Calculated properties

In₃Ga₂AlN₆ (space group Cm, no. 8), neutral antisite Ga on the In sublattice (site 1 of 3), 36-atom host supercell, chemical potentials taken from the elemental phases by LDA (remark: doubtful: it includes the strain energy of another functional's geometry) -> defect formation energy -1.24 eV
TiW (space group P2₁/m, no. 11), neutral vacancy on the Ti sublattice, 32-atom cell, Ti-rich growth conditions by PET-OMAD-S (machine-learned potential) -> defect formation energy 2.78 eV
alpha-Sn (space group Fd-3m), neutral Li interstitial, 32-atom cell, from the pure elements by PBEsol -> defect formation energy -0.34 eV
GeSiO₄ (space group C222₁, no. 20), neutral vacancy on the O sublattice (site 1 of 2), 24-atom host supercell, chemical potentials taken from the elemental phases by MACE-MPA-0 (machine-learned potential) -> defect formation energy 4.46 eV
Pb₂TiNbO₆ (space group P4/mmm, no. 123), neutral vacancy on the Pb sublattice, 30-atom host supercell, chemical potentials taken from the elemental phases by SevenNet-0 (machine-learned potential) -> defect formation energy -1.64 eV
WO₃ (space group P4/mmm, no. 123), neutral W self-interstitial, -1% biaxial (001) strain, 32-atom supercell, W-rich conditions by PBE (remark: doubtful: it includes the strain energy of another functional's geometry) -> defect formation energy 3.49 eV
MnB₂ (space group P6/mmm, no. 191), neutral vacancy on the B sublattice, 24-atom cell, B-rich growth conditions by LDA (remark: doubtful: it includes the strain energy of another functional's geometry) -> defect formation energy 0.71 eV
AlN, neutral vacancy on the Al sublattice in a sheet, 32-atom cell, N-rich growth conditions by PBEsol -> defect formation energy 8.46 eV
V₂H (space group I4₁/amd, no. 141), neutral O at an interstitial site, 24-atom cell, V-rich growth conditions by PBEsol -> defect formation energy -2.88 eV
HfSTe (space group P3m1, no. 156), neutral vacancy on the Hf sublattice, 27-atom host supercell, chemical potentials taken from the elemental phases by PBE+D3(BJ) -> defect formation energy 4.62 eV
wurtzite CdS (space group P63mc), neutral S vacancy, 36-atom cell, Cd-rich by PBEsol -> defect formation energy 1.54 eV
CuPt-ordered Ga2PAs (space group R3m), neutral P-on-As antisite, 28-atom cell, from the pure elements by AM05 (remark: doubtful: it includes the strain energy of another functional's geometry) -> defect formation energy -0.09 eV
Ga2AlN3 (space group Imm2), neutral N vacancy (next to 2 Al and 2 Ga), 30-atom cell, from the pure elements by PET-OMat-S (machine-learned potential) -> defect formation energy 3.55 eV
In₅AlP₂As₄ (space group Pm, no. 6), neutral antisite As on the P sublattice (next to 2 Al and 2 In), 24-atom host supercell, chemical potentials taken from the elemental phases by PBE (remark: doubtful) -> defect formation energy -0.02 eV
PtPdSi (space group I4̄m2, no. 119), neutral antisite Pt on the Si sublattice, biaxially strained by +3% in the (001) plane, supercell of 24 atoms, pure-element chemical potentials by PBE (remark: doubtful: it includes the strain energy of another functional's geometry) -> defect formation energy 3.22 eV
BaAuInAs₂ (space group P3m1, no. 156), neutral antisite Au on the As sublattice (3-fold site), 30-atom host supercell, chemical potentials taken from the elemental phases by PBEsol -> defect formation energy 0.63 eV